compound, symmetry, system, method, remark, result
a parallel bilayer of InSe in AbbA BccB stacking, -, "at +2% biaxial strain, sites lettered from the bottom, anions in capitals", r2SCAN+rVV10, not checked against measurements, theoretical band gap 1.17 eV
TiAlN2, I41/amd, an ordered alloy, r2SCAN, -, formation energy -1.56 eV/atom